Simulation summary

Formula; Case; Method; Remark; Result
slab model of the orthorhombic Pca21 ZrO2 (001) surface (free-standing, 6 cation layers); polar axis [001], (1×2) surface cell of 53 Å² with 3 × (F⁻ adsorbed on the P+ surface, F substituted for O on the P− surface); one-shot HSE06 on r²SCAN+rVV10 orbitals and geometries; "not checked against measurements; includes the effect of the field from its faces' net charge; rough, as the bare film leaves this phase"; reaction energy per pair of surface charges added to the bare film, consuming HF and releasing H2O (negative = favorable) -2.390 eV
slab model of the orthorhombic Pca21 HfO2 (001) surface (free-standing, 6 cation layers); [001] polar axis, two-sided H2O adsorption, 4 per side per 26 Å² cell, sides defined by the as-cut polarization; r²SCAN on r²SCAN+rVV10 geometries; "the same calculation in r2SCAN+rVV10 missed its lab check; the film left that phase as it relaxed, and what it became depends on the search; rough, as the bare film leaves this phase"; reaction energy per H2O taken up by the bare film (negative if exothermic) -1.046 eV